Computed values

Within PBEsol ΔSCF on HSE06+D3(BJ) geometries, a Se atom (bonded to 3 W at 2.52 to 2.56 Å; 3.0 Å from the defect's centre; 1.8 Å into the monolayer WSe2 from the interface) at a Se vacancy (charge -2; 1.6 Å into the monolayer WSe2 from the interface) in a stack of a-HfO2 on monolayer WSe2 (remark: atoms' shifts narrowly missed their lab check; one small model of the interface) is found to have a Se 3d BE shift vs. the same atom without the defect of -0.66 eV, a ΔEB^initial(Se 3d) vs. the same atom without the defect of -0.68 eV and a screening part of the defect-induced Se 3d core-level shift (same atom, with vs. without the defect) of 0.02 eV. Within HSE06 ΔSCF on r2SCAN geometries, a substitutional Se atom in Si (charge +2, atom: Se with 4 Si at 2.51 Å, part of the defect) (remark: such values missed their lab check, which had only other elements; one k-point can split like atoms by about 0.3 eV; less sure, as charge may have moved towards the hole) is found to have a ΔEB(Se 3d) relative to Se_Si (q = 0) of 1.43 eV.